We ran PET-OMat-S (machine-learned potential) on AlBIn2N4 (No. 8) and found that its formation energy per atom is -0.26 eV per atom. When AlIn2N4Sc (No. 99) is calculated with PET-OMAD-S (machine-learned potential), the formation energy per atom is -0.66 eV per atom. We ran DFT (r2SCAN) on W3ReO12 (Im-3m) (remark: doubtful: it includes the strain energy of another functional's geometry) and found that its formation energy per atom is -2.07 eV per atom. When ordered Sn0.5Ge0.5N (No. 166) is calculated with revPBE+D3(BJ) (remark: doubtful: it includes the strain energy of another functional's geometry), the formation energy per atom is 0.43 eV per atom. When Pb2TeS (P4/mmm) is calculated with MACE-MPA-0 (machine-learned potential), the formation energy per atom is -0.25 eV per atom. When CdCrF4 (No. 140) is calculated with DFT (PBE), the formation energy per atom is -2.21 eV per atom. When ordered Zr0.5Ti0.5Si (No. 25) is calculated with MACE-MPA-0 (machine-learned potential), the formation energy per atom is -0.55 eV per atom. When GeO8SiSn2 (No. 82) is calculated with DFT (PBEsol), the formation energy per atom is -1.90 eV per atom.